Simulation summary

Q: What does PET-OMat-S (machine-learned potential) give for Tl<sub>2</sub>Te<sub>5</sub> (I4/m, No. 87)?
A: The shear modulus (Hill average) is 10.54 GPa, the Young's modulus (Hill average) is 26.33 GPa, the elastic constant C11 is 29.01 GPa, the elastic constant C12 is 3.90 GPa, the elastic constant C13 is 14.39 GPa and the elastic constant C33 is 44.59 GPa.